{"compound": "Zr6RuGe2", "space_group": "P-62m, No. 189", "method": "DFT-r2SCAN", "reflectance at 450 nm [%]": 50, "reflectance at 550 nm [%]": 52, "reflectance at 633 nm [%]": 53, "reflectance at 650 nm [%]": 55}
{"compound": "Ag3Zn3Ga2", "space_group": "C2/m, No. 12", "method": "DFT-r2SCAN", "reflectance at 450 nm [%]": 75, "reflectance at 550 nm [%]": 75, "reflectance at 633 nm [%]": 77, "reflectance at 650 nm [%]": 77}
{"compound": "NbWMn4", "space_group": "F-43m, No. 216", "method": "DFT-r2SCAN", "reflectance at 450 nm [%]": 54, "reflectance at 550 nm [%]": 57, "reflectance at 633 nm [%]": 59, "reflectance at 650 nm [%]": 59}
{"compound": "Mg3PdZn", "space_group": "C2/m, No. 12", "method": "DFT-r2SCAN", "reflectance at 450 nm [%]": 74, "reflectance at 550 nm [%]": 79, "reflectance at 633 nm [%]": 76, "reflectance at 650 nm [%]": 76}
{"compound": "La3Cu4Zn4", "space_group": "Immm, No. 71", "method": "DFT-r2SCAN", "reflectance at 450 nm [%]": 56, "reflectance at 550 nm [%]": 61, "reflectance at 633 nm [%]": 68, "reflectance at 650 nm [%]": 70}
{"compound": "Mn2VGe", "space_group": "Fm-3m, No. 225", "method": "DFT-r2SCAN", "reflectance at 450 nm [%]": 50, "reflectance at 550 nm [%]": 53, "reflectance at 633 nm [%]": 56, "reflectance at 650 nm [%]": 56}
{"compound": "Hf3Al", "space_group": "P63/mmc, No. 194", "method": "DFT-r2SCAN", "reflectance at 450 nm [%]": 51, "reflectance at 550 nm [%]": 50, "reflectance at 633 nm [%]": 51, "reflectance at 650 nm [%]": 53}
{"compound": "CaRu2Al9", "space_group": "P6/mmm, No. 191", "method": "DFT-r2SCAN", "reflectance at 450 nm [%]": 56, "reflectance at 550 nm [%]": 56, "reflectance at 633 nm [%]": 54, "reflectance at 650 nm [%]": 54}
{"compound": "Pd2InGa", "space_group": "P63/mmc, No. 194", "method": "DFT-r2SCAN", "reflectance at 450 nm [%]": 56, "reflectance at 550 nm [%]": 58, "reflectance at 633 nm [%]": 58, "reflectance at 650 nm [%]": 59}
{"compound": "CuSnSb2", "space_group": "I-42d, No. 122", "method": "r2SCAN+rVV10", "reflectance at 450 nm [%]": 39, "reflectance at 550 nm [%]": 35, "reflectance at 633 nm [%]": 32, "reflectance at 650 nm [%]": 33}
{"compound": "Sc6Ir5Ga", "space_group": "Immm, No. 71", "method": "DFT-r2SCAN", "reflectance at 450 nm [%]": 31, "reflectance at 550 nm [%]": 48, "reflectance at 633 nm [%]": 61, "reflectance at 650 nm [%]": 64}
{"compound": "Pd8PtGe2", "space_group": "C2/m, No. 12", "method": "DFT-r2SCAN", "reflectance at 450 nm [%]": 55, "reflectance at 550 nm [%]": 59, "reflectance at 633 nm [%]": 63, "reflectance at 650 nm [%]": 64}
{"compound": "Cs4K3BaCl8", "space_group": "R-3m, No. 166", "method": "r2SCAN+rVV10", "reflectance at 450 nm [%]": 4, "reflectance at 550 nm [%]": 3, "reflectance at 633 nm [%]": 2, "reflectance at 650 nm [%]": 2}
{"compound": "La2Pt5Ga3", "space_group": "Ibam, No. 72", "method": "DFT-r2SCAN", "reflectance at 450 nm [%]": 47, "reflectance at 550 nm [%]": 44, "reflectance at 633 nm [%]": 55, "reflectance at 650 nm [%]": 57}
{"compound": "Ta5Ru3", "space_group": "Cmmm", "method": "DFT-r2SCAN", "reflectance at 450 nm [%]": 60, "reflectance at 550 nm [%]": 62, "reflectance at 633 nm [%]": 63, "reflectance at 650 nm [%]": 63}
{"compound": "ScMg5", "space_group": "P4/mmm, No. 123", "method": "DFT-r2SCAN", "reflectance at 450 nm [%]": 80, "reflectance at 550 nm [%]": 78, "reflectance at 633 nm [%]": 78, "reflectance at 650 nm [%]": 78}
{"compound": "Co2MnSn", "space_group": "Fm-3m, No. 225", "method": "DFT-r2SCAN", "reflectance at 450 nm [%]": 53, "reflectance at 550 nm [%]": 49, "reflectance at 633 nm [%]": 42, "reflectance at 650 nm [%]": 41}
{"compound": "Sc5Zr4Ag", "space_group": "P4/mmm, No. 123", "method": "DFT-r2SCAN", "reflectance at 450 nm [%]": 52, "reflectance at 550 nm [%]": 53, "reflectance at 633 nm [%]": 56, "reflectance at 650 nm [%]": 56}
{"compound": "TaNbMo2", "space_group": "F-43m, No. 216", "method": "DFT-r2SCAN", "reflectance at 450 nm [%]": 59, "reflectance at 550 nm [%]": 60, "reflectance at 633 nm [%]": 60, "reflectance at 650 nm [%]": 61}
{"compound": "Y2AgSe", "space_group": "R-3m", "method": "r2SCAN+rVV10", "reflectance at 450 nm [%]": 34, "reflectance at 550 nm [%]": 32, "reflectance at 633 nm [%]": 32, "reflectance at 650 nm [%]": 34}
{"compound": "Zr3IrPtAuZn3", "space_group": "P-6", "method": "DFT-r2SCAN", "reflectance at 450 nm [%]": 56, "reflectance at 550 nm [%]": 57, "reflectance at 633 nm [%]": 55, "reflectance at 650 nm [%]": 54}
{"compound": "Ca2Pt3AgSn4", "space_group": "P-4m2", "method": "DFT-r2SCAN", "reflectance at 450 nm [%]": 46, "reflectance at 550 nm [%]": 60, "reflectance at 633 nm [%]": 64, "reflectance at 650 nm [%]": 64}
{"compound": "Gd4BC2Br3", "space_group": "P21/m", "method": "DFT-r2SCAN", "reflectance at 450 nm [%]": 23, "reflectance at 550 nm [%]": 24, "reflectance at 633 nm [%]": 25, "reflectance at 650 nm [%]": 25}
{"compound": "SmRh3", "space_group": "P63/mmc, No. 194", "method": "DFT-r2SCAN", "reflectance at 450 nm [%]": 59, "reflectance at 550 nm [%]": 67, "reflectance at 633 nm [%]": 67, "reflectance at 650 nm [%]": 67}
{"compound": "La2IrCu3Sn4", "space_group": "P-4m2, No. 115", "method": "DFT-r2SCAN", "reflectance at 450 nm [%]": 45, "reflectance at 550 nm [%]": 54, "reflectance at 633 nm [%]": 55, "reflectance at 650 nm [%]": 55}
{"compound": "Hf2Zn2In", "space_group": "P4/mbm", "method": "DFT-r2SCAN", "reflectance at 450 nm [%]": 48, "reflectance at 550 nm [%]": 50, "reflectance at 633 nm [%]": 55, "reflectance at 650 nm [%]": 55}
{"compound": "Mn4AlSiC2", "space_group": "P-6m2, No. 187", "method": "DFT-r2SCAN", "reflectance at 450 nm [%]": 50, "reflectance at 550 nm [%]": 54, "reflectance at 633 nm [%]": 55, "reflectance at 650 nm [%]": 55}
{"compound": "SrAg6Ga2", "space_group": "P4/mmm, No. 123", "method": "DFT-r2SCAN", "reflectance at 450 nm [%]": 68, "reflectance at 550 nm [%]": 74, "reflectance at 633 nm [%]": 76, "reflectance at 650 nm [%]": 76}
{"compound": "La2YInO", "space_group": "P4/mmm, No. 123", "method": "r2SCAN+rVV10", "reflectance at 450 nm [%]": 52, "reflectance at 550 nm [%]": 55, "reflectance at 633 nm [%]": 61, "reflectance at 650 nm [%]": 62}
{"compound": "La2Au6Si3", "space_group": "P-62m", "method": "DFT-r2SCAN", "reflectance at 450 nm [%]": 44, "reflectance at 550 nm [%]": 47, "reflectance at 633 nm [%]": 51, "reflectance at 650 nm [%]": 52}
{"compound": "La3Au2Ga4", "space_group": "C2/m", "method": "DFT-r2SCAN", "reflectance at 450 nm [%]": 52, "reflectance at 550 nm [%]": 55, "reflectance at 633 nm [%]": 59, "reflectance at 650 nm [%]": 59}
{"compound": "Ru2SnP", "space_group": "Pmmn, No. 59", "method": "DFT-r2SCAN", "reflectance at 450 nm [%]": 43, "reflectance at 550 nm [%]": 44, "reflectance at 633 nm [%]": 46, "reflectance at 650 nm [%]": 46}